[DFT-r2SCAN] Tl2VCl6 (space group Fm-3m): electronic DOS in a window of about ±0.4 eV centered on the Fermi energy = 0.434 states/eV per atom, spin polarization around the Fermi energy = 100 %, max. atomic spin moment m_s = 1.149 μB
[SG4] (11-20)-oriented MgCd2STe2 surface (space group P3m1, No. 156), 4.4 Å slab: CBM depth below vacuum = 3.31 eV
[MACE-MPA-0 (machine-learned potential)] W3SeO12 (space group C2, No. 5): bulk modulus B = 121 GPa
[r2SCAN+SOC] (010)-oriented Pt2B surface (space group Fddd, No. 70), 6.4 Å slab: work function = 5.39 eV
[r2SCAN+D3(BJ)] Zr3TaS8 (space group R-3m), sheet, 1 layer: electronic DOS in a window of about ±0.2 eV centered on the Fermi energy = 0.404 states/eV per atom
[DFT-r2SCAN] Hf3CSb (space group Cmcm, No. 63): cell volume per atom = 18.0 Å^3/atom
[rVV10] Cu2Bi2O2SSe (space group P4mm, No. 99), two-dimensional crystal, layer count 2: cleavage energy = 2.00 J/m²
[HISS] LaY5Bi6 (space group C2/m), (010) surface, 20.0 Å film (remark: doubtful: it includes the strain energy of another functional's geometry): surface formation energy = 1.09 J/m²